We ran DD-RSH-CAM on Sn on the Zn site in zinc selenide and found that its minimum Sn–Se interatomic distance in charge state +2 is 2.52 Å, its Sn dopant offset from the lattice site at q = +2 is 0.03 Å, its minimum Sn–Se interatomic distance in charge state +1 is 2.65 Å, its Sn dopant offset from the lattice site at q = +1 is 0.06 Å, its minimum Sn–Se interatomic distance in charge state 0 is 2.72 Å and its Sn dopant offset from the lattice site at q = 0 is 0.80 Å. We ran r2SCAN+rVV10 on Sn on the W site in 2H-tungsten diselenide in P6_3/mmc (remark: this charge state isn't settled) and found that its minimum Sn–Se interatomic distance in charge state 0 is 2.64 Å and its Sn dopant offset from the lattice site at q = 0 is 0.06 Å. When Sn on the Ge site in α-germanium selenide in Pnma is calculated with DD-RSH-CAM, the minimum Sn–Se interatomic distance in charge state 0 is 2.73 Å and the Sn dopant offset from the lattice site at q = 0 is 0.20 Å. When Sn on As's site in monoclinic As2Se3 in P21/c (on the 4e site with 3 Se neighbours at a mean 2.42 Å) is calculated with DFT-HSE06, the minimum Sn–Se interatomic distance in charge state +1 is 2.53 Å, the Sn dopant offset from the lattice site at q = +1 is 0.43 Å, the minimum Sn–Se interatomic distance in charge state 0 is 2.60 Å, the Sn dopant offset from the lattice site at q = 0 is 0.11 Å, the minimum Sn–Se interatomic distance in charge state -1 is 2.68 Å and the Sn dopant offset from the lattice site at q = -1 is 0.34 Å. We ran DD-RSH-CAM on Sn on Ge's site in cristobalite-like GeSe2 in I-42d and found that its minimum Sn–Se interatomic distance in charge state 0 is 2.52 Å, its Sn dopant offset from the lattice site at q = 0 is 0.01 Å, its minimum Sn–Se interatomic distance in charge state -2 is 2.70 Å and its Sn dopant offset from the lattice site at q = -2 is 0.66 Å.